| Crystal | System | Functional | Remark | Net Ir growth per cycle (100 °C) [atoms/nm²] |
|---|---|---|---|---|
| (MeCp)Ir(CHD)/H$_{2}$O thermal ALD process for Ir on Ir(111) | doses: 10 Pa for 2 s then 100 Pa for 10 s, with 5 s purges, chd: 1,3-cyclohexadiene | a mean-field microkinetic model on optB88-vdW//rev-vdW-DF2 (worse than guessing on published processes) | this model missed its lab check; the model has no sink for the precursor's carbon, so any that stays limits growth; no growth of Ir, with solid C favoured; that may be false, as this functional puts deposition too far uphill; not yet steady | 0.00 |